Computed values

Task: estimate the r2SCAN with semicore states result for an O atom (bonded to 3 In and 1 Zn at 2.08 to 2.37 Å) in a-In-Zn-O (cation ratio In:Zn = 5:1) (defect-free, quenched sample 1) (remark: such values missed their lab check; a learned potential made the glass).
Answer: ¹⁷O quadrupolar coupling constant C_Q 1.28 MHz

Q: What does r²SCAN give for an O atom (bonded to 1 In, 1 Ga and 1 Zn; 1.81 Å from the defect) at interstitial H (charge -1; as a hydroxyl; nearest metals Ga at 2.6 Å, Zn at 2.6 Å, Zn at 2.7 Å, In at 3.0 Å and Ga at 3.2 Å) in InGaZnO$_4$ (amorphous) (remark: such values missed their lab check; a learned potential made the glass; it may ionize in a larger cell; metals trap two of the electrons, and in HSE06 such forms are almost never as stable as charge +1; includes a lasting rearrangement of the glass)?
A: The ¹⁷O quadrupolar coupling constant C_Q is 4.05 MHz and the asymmetry parameter η of the electric field gradient tensor is 0.62.

Task: estimate the PBE0-D3(BJ)//ωB97X-D3(BJ) result for the gas-phase dissociation AlHEt2 → AlEt2 + H (remark: not checked against measurements).
Answer: ΔE$_{diss}$(0 K) 3.38 eV

Task: estimate the r2SCAN-D4//ωB97X-D3(BJ) result for gaseous RuHCl (name: chlorohydridoruthenium) (remark: the singlet is spin-contaminated, so the true gap may differ much; a ground state's spin is unsure).
Answer: quintet-to-singlet electronic energy change 0.37 eV

Task: estimate the one-shot HSE06 on r2SCAN+rVV10 orbitals and geometries result for a free-standing (010) film of 6 cation layers cut from monoclinic (P21/c) HfO2 (with 2 H2O taken up on each face per 26 Å² cell) (remark: not checked against measurements; sensitive to the arrangement of H).
Answer: shift in bulk-based ionization potential from the bare-slab value (averaged over both surfaces) -2.31 eV

Q: What does RPBE give for a single Rh adatom at an A step (with a square microfacet) of Cu(111) (remark: the adatom is metastable, as it's lower once it enters or rearranges the surface)?
A: The total-energy difference, adatom at the base of the step minus adatom on the terrace is -0.945 eV.

Q: What does PBEsol give for a single Cu adatom on diamond(111), with one H on each top C atom (remark: the same calculation in r2SCAN+rVV10 missed its lab check on barriers; a lower site between the capping atoms may have been missed)?
A: The hopping diffusion barrier E$_{hop}$ along the lowest-barrier direction is 0.012 eV.

Task: estimate the scalar-relativistic ωB97M-V result for a free pair of neutral silicon and tantalum atoms (lowest electronic state found, head-on collision, by centre-of-mass energy) (remark: not checked against measurements; lacks spin-orbit coupling, which matters here).
Answer: minimum internuclear distance at a collision energy of 1 eV 1.776 Å, minimum internuclear distance at a collision energy of 3 eV 1.695 Å, minimum internuclear distance at a collision energy of 10 eV 1.528 Å, minimum internuclear distance at a collision energy of 30 eV 1.303 Å and minimum internuclear distance at a collision energy of 100 eV 1.037 Å

Q: What does HSE06 give for substitutional B on the Ga site neighboring substitutional B on the Ga site in wurtzite GaN (P6$_3$mc) (charge +1, spin 1/2, about C1 symmetry, nucleus: Ga with 4 N at 1.91 to 2.01 Å, 2.01 Å from the atom with the most spin)?
A: The e²qQ/h for ⁶⁹Ga is 18.7 MHz, the η$_Q$ is 0.64, the net unpaired spin inside the atomic Voronoi polyhedron is -0.004 electrons, the site-projected net spin of s character (PAW sphere) is -0.005 electrons, the integrated p spin density inside the atomic PAW sphere is -0.011 electrons and the d-orbital spin population in the atom's PAW sphere is 0.008 electrons.

Q: What does RPBE-D3//r2SCAN+rVV10 give for OH adsorbed on the hydrogen-terminated Si$_{0.5}$Ge$_{0.5}$(100) surface with a (2×1) dimer reconstruction and a single H on each dimer atom (coverage 0.82 per nm², intact) (remark: not checked against measurements; one random arrangement of the alloy; a bond of the surface opens)?
A: The energy of adsorption, negative when adsorption is favorable is -2.69 eV.

Task: estimate the r²SCAN result for a Ga atom (bonded to 4 O; 3.77 Å from the defect) at an O vacancy (charge 0; the missing O was bonded to 1 Ga and 2 Zn; nearest metals Zn at 1.6 Å, Ga at 1.6 Å, Zn at 2.2 Å, Zn at 2.6 Å and Ga at 3.3 Å) in amorphous mixed oxide of indium, gallium and zinc in the atomic proportions 1:3:6 (remark: such values missed their lab check; a learned potential made the glass).
Answer: C_Q(⁷¹Ga) -19.5 MHz and asymmetry parameter η of the electric field gradient tensor 0.89

Task: estimate the RPBE//rev-vdW-DF2 result for CH$_3$N(ads) → CH$_2$N(ads) + H(ads) on CoSi(100) with mixed Co/Si termination (remark: not checked against measurements).
Answer: reaction energy for separately adsorbed reactants and products 0.49 eV

Task: estimate the r2SCAN+rVV10 result for PH3 adsorbed on hydroxylated α-Al2O3(0001), with 15.3 bridging OH per nm² (coverage 0.73 per nm², intact) (remark: not checked against measurements).
Answer: energy of adsorption, negative when adsorption is favorable -0.32 eV

Task: estimate the r2SCAN+rVV10 result for Hf$_{0.5}$Zr$_{0.5}$O$_2$ (polar orthorhombic Pca2₁) doped with La on 6.25% of the cation sublattice and charge-balanced by vacancies on 1.56% of O sites (clamped to the polar phase's (111) plane at -2% biaxial strain, in its own lowest orientation, one quasi-random Hf15Zr15La2O63 cell).
Answer: effective coordination number of La 6.6, mean bond length around La 2.385 Å, effective coordination number of Hf 6.7, mean bond length around Hf 2.119 Å, effective coordination number of Zr 6.5 and mean bond length around Zr 2.126 Å

Q: What does r²SCAN give for polar orthorhombic (Pca21) Hf$_{0.75}$Zr$_{0.25}$O$_2$ (stress-free, one quasi-random Hf24Zr8O64 cell, single domain, axis 1 the long one and 3 along the polarization as counted from fluorite) (remark: not checked against measurements)?
A: The stiffness coefficient C11 is 382 GPa, the stiffness coefficient C22 is 411 GPa, the stiffness coefficient C33 is 403 GPa, the stiffness coefficient C23 is 132 GPa, the stiffness coefficient C13 is 110 GPa and the stiffness coefficient C12 is 146 GPa.

Q: What does ωB97M-V//PBE0-D3(BJ) give for gaseous [Ag(iPr-amd)]2 (iPr-amd: N,N'-diisopropylacetamidinato)?
A: The electronic ground-state spin multiplicity is 1.